DFT results

At the r2SCAN meta-GGA level, La2CuAg3 (Fmmm) shows a calculated bandgap of 0.00 eV. According to HSE06 hybrid DFT, MgSbF5 (P21/c) has a calculated bandgap of 5.60 eV. At the HSE06 hybrid DFT level, TiV2Te6 (#2) shows a calculated bandgap of 0.00 eV. At the r2SCAN+rVV10 level, TlF (#129) shows a calculated bandgap of 3.10 eV. At the HSE06 hybrid DFT level, HgFeO3 (#11) shows a calculated bandgap of 0.10 eV. According to r2SCAN meta-GGA, Pt3Cu6Au (#11) has a calculated bandgap of 0.00 eV. According to HSE06 hybrid DFT, Na4CrNp3N8 (#12) has a calculated bandgap of 1.03 eV. At the HSE06 hybrid DFT level, SrZnOsO5 (P-1) shows a calculated bandgap of 0.64 eV.